DFT results

Formula & Symmetry & Method & La quadrupolar coupling magnitude [MHz] & Highest-frequency La NQR line [MHz] \\
\hline
NaLaW2O8 & I-4 & r2SCAN & 37.7 & 8.09 \\